Simulation summary

[r²SCAN+rVV10] SrZn4O5 in P3m1, (11-20) surface (remark: the crystal distorts in a learned potential): semilocal electron affinity = 3.42 eV, semilocal ionisation energy = 3.87 eV
[DFT-HSE06] normal spinel MgAl2O4: calculated band gap = 7.23 eV
[DFT-r2SCAN] HgPdP2O7 in C2/c: volume = 13.9 Å³ per atom
[r²SCAN+rVV10, averaged at 300 K] gamma-In2Se3 in P61: mean hole mass = 2.20 mₑ
[DFT-r2SCAN] ThMn2Si2 in I4/mmm, (102)-oriented surface: work function = 3.60 eV
[the study of adsorption in HSE06+D4 (starting from r²SCAN's structures)] CaAg5Al7 in Imm2, (101)-oriented surface (remark: on one of two sides that nearly tie): adsorption energy of COOH less that of HCOO by HSE06+D4 = 1.16 eV, adsorption energy of HCOO by HSE06+D4 = -2.77 eV
[DFT-r2SCAN] Hf5Zr2N2 in C2/m, (010)-oriented surface: surface energy = 1.70 J/m²
[DFT-r2SCAN] defect chalcopyrite ZnAl2Te4: shear modulus = 22 GPa, Young's modulus = 54 GPa